Task: estimate the DD-RSH-CAM result for a W_Al center in Al2MgO4 spinel.
Answer: closest tungsten–oxygen distance, charge state 0 2.09 Å, Δr(W) from the lattice site, q = 0 0.00 Å, closest tungsten–oxygen distance, charge state -1 2.14 Å, Δr(W) from the lattice site, q = -1 0.01 Å, closest tungsten–oxygen distance, charge state -2 2.17 Å and Δr(W) from the lattice site, q = -2 0.24 Å

Task: estimate the DD-RSH-CAM result for a W_Si center in ZrSiO4 [I4_1/amd].
Answer: closest tungsten–oxygen distance, charge state -1 1.91 Å, Δr(W) from the lattice site, q = -1 0.00 Å, closest tungsten–oxygen distance, charge state -4 1.85 Å and Δr(W) from the lattice site, q = -4 0.44 Å

Task: estimate the DFT (r2SCAN) result for W on Hf's site in HfSiO4 [I41/amd].
Answer: closest tungsten–oxygen distance, charge state +2 1.98 Å, Δr(W) from the lattice site, q = +2 0.01 Å, closest tungsten–oxygen distance, charge state 0 2.05 Å, Δr(W) from the lattice site, q = 0 0.18 Å, closest tungsten–oxygen distance, charge state -1 2.11 Å and Δr(W) from the lattice site, q = -1 0.32 Å

Q: What does hybrid DFT (HSE06) give for a W_Mg center in ZnMgO2 [Pmc2_1] (chemically ordered alloy)?
A: The closest tungsten–oxygen distance, charge state +1 is 1.93 Å and the Δr(W) from the lattice site, q = +1 is 0.36 Å.